Computed values

According to r2SCAN, orthorhombic BaCu2S2(001) surface (5.1 Å slab) has an electron affinity (EA) of 2.89 eV.

At the PBEsol level, the (100) surface of RbLiCl2 (Cmcm) (10.2 Å film) shows an electron affinity (EA) of 1.59 eV.

At the HSE06 level, the (100) surface of Ga2AlNP2 (I-4m2) (5.5 Å film) shows an electron affinity (EA) of 4.49 eV.

At the HSE06 level, the (001) surface of CuPdBiSe3 (P212121) (13.3 Å film) shows an electron affinity (EA) of 4.22 eV.

At the MS1 level, the (11-20) surface of NaAg2TlSe2 (P-3m1) (11.1 Å film) shows an electron affinity (EA) of 3.89 eV.

According to GAM, orthorhombic Cu2O5Sr3(010) surface (Immm) (5.9 Å slab) has an electron affinity (EA) of 3.36 eV.

At the HSE06 level, trigonal CGe3Si4(11-20) surface (P3m1) (3.7 Å slab) shows an electron affinity (EA) of 4.22 eV.

According to PBEsol+D3, tetragonal Cd2HgSSe2(100) surface (I-4m2) (6.4 Å slab) has an electron affinity (EA) of 4.20 eV.

At the r2SCAN level, monoclinic HgK2SeTe(010) surface (P21/m) (9.1 Å slab) shows an electron affinity (EA) of 2.61 eV.

According to r2SCAN+rVV10, hexagonal CaSiZn(11-20) surface (P63/mmc) (8.4 Å slab) has an electron affinity (EA) of 3.35 eV.

According to LDA, tetragonal BaIn2Te4(100) surface (I422) (16.9 Å slab) has an electron affinity (EA) of 4.52 eV.

According to r2SCAN+rVV10, a sheet of WMoS2Te2 (Pm) (2 layers) (remark: doubtful) has an electron affinity (EA) of 5.21 eV.